Simulation summary

Task: estimate the PBEsol+DMFT result for the point defect Ru<sub>Ga</sub> in 3R-silver gallium oxide (substitution level 1/7).
Answer: maximum dynamically screened moment of a d shell in the paramagnetic state 0.939 Bohr magnetons and largest unscreened (instantaneous) d-shell local moment 1.365 Bohr magnetons

Task: estimate the PBEsol+DMFT result for La<sub>3</sub>Fe<sub>2</sub>Sn<sub>7</sub> (space group P2/m).
Answer: maximum dynamically screened moment of a d shell in the paramagnetic state 0.698 Bohr magnetons and largest unscreened (instantaneous) d-shell local moment 1.853 Bohr magnetons

Task: estimate the PBEsol+DMFT result for Co<sub>2</sub>CuSn<sub>4</sub> (space group R-3m).
Answer: maximum dynamically screened moment of a d shell in the paramagnetic state 0.143 Bohr magnetons, largest unscreened (instantaneous) d-shell local moment 1.344 Bohr magnetons and QP mass enhancement 1.280

Q: What does PBEsol+DMFT give for V<sub>2</sub>ZnN (space group R-3m)?
A: The maximum dynamically screened moment of a d shell in the paramagnetic state is 0.228 Bohr magnetons and the largest unscreened (instantaneous) d-shell local moment is 1.867 Bohr magnetons.

Q: What does PBEsol+DMFT give for Sc<sub>2</sub>IrCo (space group P4/mmm)?
A: The maximum dynamically screened moment of a d shell in the paramagnetic state is 0.341 Bohr magnetons and the largest unscreened (instantaneous) d-shell local moment is 1.461 Bohr magnetons.

Q: What does PBEsol+DMFT give for the point defect Hg<sub>Li</sub> in Na<sub>2</sub>Li<sub>2</sub>RuO<sub>4</sub> (space group C2/m) (substitution level 1/6) (remark: not the ground state)?
A: The maximum dynamically screened moment of a d shell in the paramagnetic state is 1.920 Bohr magnetons and the largest unscreened (instantaneous) d-shell local moment is 2.279 Bohr magnetons.

Task: estimate the PBEsol+DMFT result for RuY2F2 (space group I4/mmm).
Answer: maximum dynamically screened moment of a d shell in the paramagnetic state 0.057 Bohr magnetons, largest unscreened (instantaneous) d-shell local moment 1.388 Bohr magnetons and QP mass enhancement 1.030

Q: What does PBEsol+DMFT give for the point defect Ni<sub>Cu</sub> in orthorhombic copper germanate (substitution level 1/6) (remark: not the ground state)?
A: The maximum dynamically screened moment of a d shell in the paramagnetic state is 1.868 Bohr magnetons and the largest unscreened (instantaneous) d-shell local moment is 1.903 Bohr magnetons.

Task: estimate the PBEsol+DMFT result for SrAgVTe<sub>3</sub>(010) surface (space group P2<sub>1</sub>/m) (4.2 Å thin film).
Answer: maximum dynamically screened moment of a d shell in the paramagnetic state 2.303 Bohr magnetons and largest unscreened (instantaneous) d-shell local moment 2.689 Bohr magnetons

Q: What does PBEsol+DMFT give for the point defect W<sub>Mo</sub> in MgMoFe<sub>4</sub> (space group F-43m) (substitution level 1/4)?
A: The maximum dynamically screened moment of a d shell in the paramagnetic state is 1.062 Bohr magnetons and the largest unscreened (instantaneous) d-shell local moment is 2.070 Bohr magnetons.

Q: What does PBEsol+DMFT give for A15 Nb<sub>3</sub>Pb?
A: The maximum dynamically screened moment of a d shell in the paramagnetic state is 0.171 Bohr magnetons, the largest unscreened (instantaneous) d-shell local moment is 1.749 Bohr magnetons and the QP mass enhancement is 1.137.

Q: What does PBEsol+DMFT give for Al substituting for Hg in MnHgTe2 (space group R-3m) (1 in 7)?
A: The maximum dynamically screened moment of a d shell in the paramagnetic state is 3.307 Bohr magnetons and the largest unscreened (instantaneous) d-shell local moment is 3.504 Bohr magnetons.

Q: What does PBEsol+DMFT give for the point defect Va<sub>Ni</sub> (q = 0) in Rh<sub>2</sub>NiGe (space group Fm-3m) (32 atoms/cell)?
A: The maximum dynamically screened moment of a d shell in the paramagnetic state is 0.604 Bohr magnetons and the largest unscreened (instantaneous) d-shell local moment is 1.196 Bohr magnetons.

Q: What does PBEsol+DMFT give for the point defect F<sub>O</sub> (site 1 of 4) in LaLuNb<sub>2</sub>O<sub>8</sub> (space group P2) (substitution level 1/16)?
A: The maximum dynamically screened moment of a d shell in the paramagnetic state is 0.820 Bohr magnetons and the largest unscreened (instantaneous) d-shell local moment is 1.490 Bohr magnetons.

Q: What does PBEsol+DMFT give for cubic titanium(III) fluoride?
A: The maximum dynamically screened moment of a d shell in the paramagnetic state is 0.972 Bohr magnetons and the largest unscreened (instantaneous) d-shell local moment is 1.209 Bohr magnetons.

Q: What does PBEsol+DMFT give for RhSbS (space group P2<sub>1</sub>3)?
A: The maximum dynamically screened moment of a d shell in the paramagnetic state is 0.027 Bohr magnetons and the largest unscreened (instantaneous) d-shell local moment is 1.162 Bohr magnetons.

Task: estimate the PBEsol+DMFT result for CuNi<sub>2</sub>AlTe<sub>4</sub> (space group I-4).
Answer: maximum dynamically screened moment of a d shell in the paramagnetic state 0.259 Bohr magnetons, largest unscreened (instantaneous) d-shell local moment 1.027 Bohr magnetons and QP mass enhancement 1.547

Task: estimate the PBEsol+DMFT result for hexagonal close-packed nickel.
Answer: maximum dynamically screened moment of a d shell in the paramagnetic state 0.333 Bohr magnetons and largest unscreened (instantaneous) d-shell local moment 1.042 Bohr magnetons

Q: What does PBEsol+DMFT give for RhPtGe (space group F-43m)?
A: The maximum dynamically screened moment of a d shell in the paramagnetic state is 0.049 Bohr magnetons and the largest unscreened (instantaneous) d-shell local moment is 1.175 Bohr magnetons.

Q: What does PBEsol+DMFT give for the point defect Mn<sub>Au</sub> (q = 0) (site 1 of 4) in Mn<sub>2</sub>Au<sub>9</sub>Ag (space group P4/mmm) (24 atoms/cell) (remark: not the ground state)?
A: The maximum dynamically screened moment of a d shell in the paramagnetic state is 4.065 Bohr magnetons and the largest unscreened (instantaneous) d-shell local moment is 4.135 Bohr magnetons.

Task: estimate the PBEsol+DMFT result for the point defect Mg<sub>Co</sub> (q = 0) in MgVRuCo (space group F-43m) (32 atoms/cell).
Answer: maximum dynamically screened moment of a d shell in the paramagnetic state 0.135 Bohr magnetons and largest unscreened (instantaneous) d-shell local moment 1.870 Bohr magnetons

Q: What does PBEsol+DMFT give for a two-dimensional (2D) nanosheet of VSn<sub>2</sub>S<sub>6</sub> (space group R-3) (2-layer)?
A: The maximum dynamically screened moment of a d shell in the paramagnetic state is 0.486 Bohr magnetons, the largest unscreened (instantaneous) d-shell local moment is 1.827 Bohr magnetons and the QP mass enhancement is 1.378.

Task: estimate the PBEsol+DMFT result for the point defect Sr<sub>Ba</sub> in BaMnCO<sub>3</sub>F<sub>2</sub> (space group P6<sub>3</sub>/m) (substitution level 1/6).
Answer: maximum dynamically screened moment of a d shell in the paramagnetic state 4.879 Bohr magnetons and largest unscreened (instantaneous) d-shell local moment 4.891 Bohr magnetons

Task: estimate the PBEsol+DMFT result for NaCuMnSe<sub>2</sub> (space group Cm).
Answer: maximum dynamically screened moment of a d shell in the paramagnetic state 4.700 Bohr magnetons and largest unscreened (instantaneous) d-shell local moment 4.732 Bohr magnetons

Task: estimate the PBEsol+DMFT result for NaSr<sub>3</sub>RuO<sub>6</sub> (space group R-3c) (remark: not the ground state).
Answer: maximum dynamically screened moment of a d shell in the paramagnetic state 2.385 Bohr magnetons and largest unscreened (instantaneous) d-shell local moment 2.696 Bohr magnetons

Task: estimate the PBEsol+DMFT result for a (001)-cut slab of Ni<sub>4</sub>Al (~7 Å thick, outermost Al replaced by Mo).
Answer: maximum dynamically screened moment of a d shell in the paramagnetic state 0.302 Bohr magnetons, largest unscreened (instantaneous) d-shell local moment 1.880 Bohr magnetons and QP mass enhancement 1.616

Task: estimate the PBEsol+DMFT result for Mn<sub>2</sub>FeCoAl<sub>2</sub> (space group P4mm).
Answer: maximum dynamically screened moment of a d shell in the paramagnetic state 1.559 Bohr magnetons and largest unscreened (instantaneous) d-shell local moment 2.174 Bohr magnetons

Q: What does PBEsol+DMFT give for the point defect Pt<sub>Ir</sub> in FeIr<sub>3</sub> (space group Pm-3m) (16.7% Pt substitution)?
A: The maximum dynamically screened moment of a d shell in the paramagnetic state is 1.532 Bohr magnetons and the largest unscreened (instantaneous) d-shell local moment is 2.291 Bohr magnetons.

Q: What does PBEsol+DMFT give for the point defect Va<sub>Co</sub> (q = 0) in CoNi<sub>3</sub>Cu<sub>4</sub> (space group P4mm) (32 atoms/cell)?
A: The maximum dynamically screened moment of a d shell in the paramagnetic state is 1.325 Bohr magnetons and the largest unscreened (instantaneous) d-shell local moment is 1.739 Bohr magnetons.

Q: What does PBEsol+DMFT give for the point defect Ge<sub>Al</sub> in Y<sub>2</sub>CoAl (space group P4/mmm) (substitution level 1/8)?
A: The maximum dynamically screened moment of a d shell in the paramagnetic state is 0.849 Bohr magnetons and the largest unscreened (instantaneous) d-shell local moment is 1.599 Bohr magnetons.

Task: estimate the PBEsol+DMFT result for the (100) surface of MnFeSi2 (space group P21) (4.4 Å film).
Answer: maximum dynamically screened moment of a d shell in the paramagnetic state 2.872 Bohr magnetons and largest unscreened (instantaneous) d-shell local moment 3.143 Bohr magnetons

Q: What does PBEsol+DMFT give for the point defect Va<sub>Co</sub> (q = 0) in Co<sub>2</sub>AuS<sub>4</sub> (space group I4<sub>1</sub>/amd) (28 atoms/cell)?
A: The maximum dynamically screened moment of a d shell in the paramagnetic state is 0.164 Bohr magnetons and the largest unscreened (instantaneous) d-shell local moment is 1.377 Bohr magnetons.